First-principles data

| compound | case | theory | remark | binding energy relative to the solute's most stable bulk Ru site, negative when bound [eV] |
|---|---|---|---|---|
| interstitial O at the asymmetric 22° grain boundary (10 -9 -1 7)/(5 -11 6 7) in hcp Ru | site ranked 11 of 136 from the most stable by a learned potential, 0.84 solute atoms per nm² | DFT (r2SCAN) | not checked against measurements; the solute changed the boundary's structure | -2.13 |